Simulation summary

With DFT-r2SCAN, we obtain for KPaGeO5 (space group C2/c) an average QTAIM atomic volume of K of 19.4 Å^3, an average QTAIM atomic volume of Pa of 15.9 Å^3, an average QTAIM atomic volume of Ge of 8.3 Å^3 and an average QTAIM atomic volume of O of 17.3 Å^3.
Calculations on CaRhO3 (calcium rhodium oxide) (space group P21/m, No. 11) with DFT-r2SCAN yield an average QTAIM atomic volume of Ca of 10.9 Å^3, an average QTAIM atomic volume of Rh of 11.0 Å^3 and an average QTAIM atomic volume of O of 11.3 Å^3.